* Ge(100)-(2×1) with coadsorbed OH and H (one pair per dimer, all OH along one edge of the dimer row), band of the C-H stretch of CH2 bonded to C and N (mixed with the symmetric C-H stretch of CH3 bonded to N; the lower in wavenumber of 2 such; one mode per cell) at the reacting site after the step O-H* + Hf(NEtMe)4 → O-Hf(NEtMe)3* + HNEtMe, simulation cell of 1.3 nm²: r2SCAN+rVV10 (remark: not checked against measurements; this method's intensities are noisy on Si and Ge, and weak ones by twofold or more; the product may have lower forms) out-of-plane IR intensity per cell 4.6 km/mol